Computed values

Calculations on Ga₂Mg₆N (No. 225) with HSE12s yield a density of states within about 0.2 eV of the Fermi level of 0.360 states/eV per atom. With GGA-PBEsol, we obtain for GaHfW (No. 74) a density of states within about 0.2 eV of the Fermi level of 0.640 states/eV per atom, a shear modulus (Hill average) of 96.59 GPa, a Young's modulus (Hill average) of 246.6 GPa, a Drude plasma energy (mean over directions) of 4.214 eV, a resistivity times mean free path, ρλ (mean over directions) of 12.95 10⁻¹⁶ Ω m² and a Poisson's ratio (Hill average) of 0.276. Calculations on NiAs-type scandium monotelluride with HSE yield a density of states within about 0.2 eV of the Fermi level of 0.517 states/eV per atom. Calculations on CuGeHf (No. 129) with optB88-vdW yield a density of states within about 0.2 eV of the Fermi level of 0.334 states/eV per atom. Calculations on AgInNi₂ (No. 123) with HSE12s yield a density of states within about 0.2 eV of the Fermi level of 0.266 states/eV per atom, a shear modulus (Hill average) of 47.42 GPa, a Young's modulus (Hill average) of 126.9 GPa, an elastic constant C11 of 196.0 GPa, an elastic constant C12 of 71.49 GPa and an elastic constant C13 of 121.5 GPa. Calculations on MgTi5 (P-6m2) (at 10 GPa) with r2SCAN+D3(BJ)-ATM yield a density of states within about 0.2 eV of the Fermi level of 0.809 states/eV per atom. Calculations on Cu₄PdSb (No. 216) (+2.25% shear, axes [001] and [110]) with r2SCAN+SOC yield a density of states within about 0.2 eV of the Fermi level of 0.388 states/eV per atom, an energy relative to the unstrained cell of 0.971 meV/atom and a shear stress of 1.017 GPa. Calculations on C₃NbTa₂Ti₃ (No. 156) with LDA yield a density of states within about 0.2 eV of the Fermi level of 0.991 states/eV per atom. With GGA-PBEsol, we obtain for Cu₂GaZr (No. 225) (-2.25% uniaxial deformation along [111], cell otherwise fixed) a density of states within about 0.2 eV of the Fermi level of 0.292 states/eV per atom, a mean Fermi velocity of 7.489 10⁵ m/s, an energy relative to the unstrained cell of 5.613 meV/atom and a uniaxial stress, positive in tension of -5.870 GPa. Calculations on O₄PtRu (No. 65) (at a pressure of 2 GPa) with r²SCAN yield a density of states within about 0.2 eV of the Fermi level of 0.580 states/eV per atom. With HSE, we obtain for Ga₂Na₅ (No. 166) (in the Na₅Sn₂ lattice) a density of states within about 0.2 eV of the Fermi level of 0.427 states/eV per atom. Calculations on AuTa₄ (No. 87) ((110) biaxial strain, ε = -1%) with HISS yield a density of states within about 0.2 eV of the Fermi level of 0.645 states/eV per atom, an energy relative to the unstrained cell of 2.824 meV/atom and a mean in-plane stress, positive in tension of -2.680 GPa.